SnSiGe2 (space group No. 25) by DFT (r2SCAN) → mean atomic volume 24.9 Å³/atom
ZnLuGaSe2STe (space group No. 1) by hybrid DFT (HSE06) → ΔEf -1.04 eV atom⁻¹
Ge4TeSSe6 (space group No. 156) by r2SCAN+rVV10 → mean atomic volume 23.3 Å³/atom
LiCu2SbS4 (space group No. 121) by HSE12 → min. optical phonon freq. at Γ (imag. as negative) 77.48 cm-1